Computed values

amorphous In-Zn oxide (In:Zn = 1:3), O atom (bonded to 4 Zn; 3.30 Å from the defect) at an O vacancy (charge 0; the missing O was bonded to 2 In and 1 Zn; nearest metals Zn at 1.6 Å, In at 1.9 Å, In at 2.3 Å, Zn at 2.7 Å and Zn at 3.1 Å); r2SCAN (remark: such values missed their lab check; a learned potential made the glass; it may ionize in a larger cell); quadrupole coupling C_Q of ¹⁷O: -2.71 MHz; field-gradient asymmetry η: 0.49
amorphous InGaZnO₄ with a low mass density of 5.53 g cm⁻³, O atom (bonded to 1 In, 1 Ga and 1 Zn; 3.03 Å from the defect) at interstitial H (charge -1; as a hydroxyl; nearest metals Ga at 2.4 Å, In at 2.6 Å, In at 2.8 Å, Ga at 2.8 Å and In at 2.8 Å); r2SCAN (remark: such values missed their lab check; a learned potential made the glass; the structure isn't a minimum in HSE06; metals trap two of the electrons, and in HSE06 such forms are almost never as stable as charge +1; includes a lasting rearrangement of the glass); quadrupole coupling C_Q of ¹⁷O: 5.41 MHz; field-gradient asymmetry η: 0.27
the gas-phase reaction SiH2Me2 → SiHMe + CH4; r2SCAN-D4//PBE0-D3(BJ) (remark: the same calculation in ωB97M-V missed its lab check); activation enthalpy at 298 K (one step): 292.1 kJ/mol
gas-phase dissociative electron attachment e⁻ + InMe3(OMe2) → InMe2(OMe2)⁻ (as loosely held pieces) + CH3; PBE0-D3(BJ)//ωB97X-D3(BJ) (remark: not checked against measurements); thermochemical threshold energy at 0 K: 1.71 eV
NbF₄(OH₂) + F channel of gas-phase NbF₅(OH₂) dissociation; ωB97M-V//ωB97X-D3(BJ) (remark: not checked against measurements); bond dissociation energy at 0 K: 5.31 eV
diamond cubic Si in Fd-3m, No. 227, S_Si-Cᵢ associate, charge +1, spin 1/2, about Cs symmetry, nucleus: Si with 1 S at 2.26 Å and 3 Si at 2.32 to 2.38 Å, 3.25 Å from the atom with the most spin, mean of 2 alike; HSE06 (remark: the isotropic part lacks core polarization); isotropic ²⁹Si hyperfine coupling a: -20.5 MHz; axial ²⁹Si hyperfine coupling b (A∥ = a + 2b): -5.39 MHz
one Mg atom on free-standing monolayer 1T-SnS2 with two S vacancies, one in each face and as close as they can be; rev-vdW-DF2 on r2SCAN+rVV10 geometries (remark: not checked against measurements; may not be converged); barrier to pass through the sheet from its deepest site: 2.51 eV
an isolated pair of neutral Sr and Tl atoms, lowest electronic state found, relative to the separate atoms; scalar-relativistic LDA (remark: not checked against measurements); interaction energy (0.35 Å apart): 10411.8 eV; interaction energy (0.4 Å apart): 7180.7 eV; interaction energy (0.45 Å apart): 5041.4 eV; interaction energy (0.5 Å apart): 3591.4 eV; interaction energy (0.6 Å apart): 1959.7 eV; interaction energy (0.7 Å apart): 1151.2 eV
amorphous In-Ga-Zn oxide (In:Ga:Zn = 1:1:2), O atom (bonded to 2 In and 2 Zn; 3.82 Å from the defect) at interstitial H (charge -1; as a hydroxyl; nearest metals Zn at 2.5 Å, Zn at 2.5 Å, Zn at 2.6 Å, Ga at 2.7 Å and In at 2.8 Å); r2SCAN (remark: not checked against measurements; a learned potential made the glass; metals trap two of the electrons, and in HSE06 such forms are almost never as stable as charge +1; includes a lasting rearrangement of the glass; without the cell's charged background, about 0.2 eV higher per unit of positive charge; with the core hole its sign may differ); initial-state O 1s binding-energy shift (relative to its element's mean in the defect-free film): -0.03 eV; initial-state O 1s binding-energy shift (relative to the same atom without the defect): 0.29 eV
SnCl(OH)₂⁻ + OH dissociation channel of gas-phase SnCl(OH)₃⁻; ωB97M-V//ωB97X-D3(BJ) (remark: not checked against measurements); dissociation energy at 0 K: 1.84 eV
Ru(dmpd) adsorbed on Ru(10-11), dmpd: 2,4-dimethylpentadienyl; rev-vdW-DF2; shortest bond from adsorbate Ru to surface Ru: 2.33 Å; shortest bond from adsorbate C to surface Ru: 2.19 Å; shortest bond from adsorbate H to surface Ru: 2.00 Å; C-H bond length within the adsorbate: 1.14 Å; longest C-C bond length within the adsorbate: 1.52 Å; Ru-C bond length within the adsorbate: 2.08 Å
HfCl₄ on an amorphous SiO₂ surface with an Si-CH₃ density of 4.1 nm⁻², coverage 0.69 per nm², reacted: split into HfCl3 (on O) and Cl (on Si), 1 Hf-Cl bond opened; HSE06-D3//r2SCAN+rVV10 (remark: not checked against measurements; one small patch, and a learned potential made the glass; other products may be lower); reactive adsorption energy from the gas (negative if exothermic): -1.54 eV
diffusion of the pair of substitutional Al and a vacancy on Ti sites along the Σ13 (510)[001] symmetric tilt grain boundary in rock-salt TiN; r2SCAN (remark: not checked against measurements); segregation energy from the same defect in bulk TiN (negative if bound): -0.59 eV
amorphous phase of In-Ga-Zn-O with 3:2:1 cation stoichiometry, In atom (bonded to 5 O; 2.54 Å from the defect) at interstitial H (charge -1; as a hydroxyl; nearest metals Zn at 2.3 Å, In at 2.5 Å, Ga at 2.6 Å, In at 2.8 Å and In at 3.4 Å); LAK on r2SCAN geometries (remark: such values missed their lab check, which had only other elements; a learned potential made the glass; it may ionize in a larger cell; metals trap two of the electrons, and in HSE06 such forms are almost never as stable as charge +1); quadrupole coupling C_Q of ¹¹⁵In: -134 MHz
interstitial C at the metastable form of the coincidence interface of Al-terminated θ-CuAl2(001) with Ta-terminated WC-type TaN(0001), energetically preferred site, 1.08 nm² of interface per solute atom, 3:15 surface cells matched at 15°, mismatch strain of 0.1% and -3.7% taken up by TaN; r2SCAN (remark: an idealized interface, with no sites tried inside the TaN; the clean interface may be only metastable); shortest C-Al distance from the solute: 2.01 Å; Voronoi volume of the C solute: 10.2 Å³
hexagonal InN, F_N defect, q = +2; PBEsol (remark: the host's gap nearly or wholly closes in this functional); on-site force constant of F (softest direction): 2.3 eV/Å²; on-site force constant of F (intermediate direction): 2.5 eV/Å²; on-site force constant of F (stiffest direction): 2.5 eV/Å²
bixbyite In₂O₃ in Ia-3, No. 206, Fe_In defect, charge +1, spin 2, on the In site with 6 O at a mean 2.19 Å, about C2 symmetry, nucleus: In with 6 O at 2.17 to 2.21 Å, 3.36 Å from the atom with the most spin, mean of 2 alike; PBEsol on HSE06 geometries; quadrupole coupling eQVzz/h of ¹¹⁵In: 159 MHz; net spin on the atom (in its Voronoi cell): 0.004 electrons
amorphous In-Ga-Zn oxide (In:Ga:Zn = 1:2:1), O atom (bonded to 3 In and 1 Ga; 3.90 Å from the defect) at interstitial H (charge -1; as a hydroxyl; nearest metals In at 2.5 Å, In at 2.6 Å, In at 2.6 Å, Ga at 2.9 Å and In at 3.0 Å); HSE06 on r2SCAN geometries (remark: such values missed their lab check; a learned potential made the glass; it may ionize in a larger cell; metals trap two of the electrons, and in HSE06 such forms are almost never as stable as charge +1; includes a lasting rearrangement of the glass); quadrupole coupling C_Q of ¹⁷O: -1.26 MHz
diamond (C), Ir_C defect, N_defect = 1e20 cm^-3, charge state +1, free-carrier scattering omitted; HSE06 (partly with r2SCAN force constants) + T-matrix and Boltzmann transport (remark: the same calculation in r2SCAN missed its lab check on dopants that give free carriers; from a small supercell, whose images affect the defect strongly); lattice thermal conductivity at 200 K: 546 W/(m K); lattice thermal conductivity at 400 K: 505 W/(m K); lattice thermal conductivity at 600 K: 461 W/(m K)
the reaction CHNC(CH3)NC* → CNC(CH3)NC* + H* on Co/Si-terminated CoSi(100); harmonic transition-state theory on rev-vdW-DF2 (remark: this method missed its lab check on barriers); log10 of the forward rate constant in s⁻¹ (200 °C): 6.8; log10 of the forward rate constant in s⁻¹ (300 °C): 8.0; log10 of the forward rate constant in s⁻¹ (400 °C): 8.9; log10 of the backward rate constant in s⁻¹ (300 °C, per site at unit coverages): 9.1
hydroxylated α-Al₂O₃(0001) surface with 15.3 bridging OH groups per nm², surface Al atom (bonded to 5 O; 1.4 Å below the adsorbate-free surface's top heavy atom) beside intact adsorbed PF5, adsorption density 0.73 nm⁻²; r2SCAN ΔSCF on r2SCAN+rVV10 geometries (remark: its lab check passed, but had no case like this; at best metastable, as a reacted form is lower; a bond of the surface opens); core-level Al 2p3/2 binding-energy shift (relative to the substrate's own line): 0.55 eV; initial-state part of the Al 2p3/2 shift (relative to the substrate's own line): 0.34 eV; final-state (screening) part of the Al 2p3/2 shift (relative to the substrate's own line): 0.21 eV
the aqueous equilibrium [Ni(H2O)6]²⁺ + C2H7NO ⇌ [Ni(C2H7NO)(H2O)4]²⁺ + 2 H2O, ligand, in any protonation state: ethanolamine; LC-ωPBE-D3(BJ)/SMD//B3LYP-D4 with no outer waters (remark: the same calculation in ωB97M-V/SMD missed its lab check; the method's mean absolute error on like measurements is 8.8 log units); log10 of the binding constant at 25 °C: 10.2
O vacancy with 2 added H atoms near the amorphous Al₂O₃/amorphous SiO₂ interface, 1.2 Å deep in a-Al₂O₃, measured from interface 1; HSE06 (remark: one site in one model); net spin moment (charge state 0): 0.00 μB
ZrO₂ with the monoclinic P21/c structure, Mg acceptors on 3.12% of the cation sublattice, O-site vacancies (1.56%) providing charge compensation, cell and ions relaxed to zero stress, single Zr₃₁MgO₆₃ SQS cell; r2SCAN+rVV10; effective coordination number of Mg: 5.7; mean bond length of Mg: 2.114 Å; effective coordination number of Zr: 6.6; mean bond length of Zr: 2.138 Å; effective coordination number of O: 3.4; mean bond length of O: 2.139 Å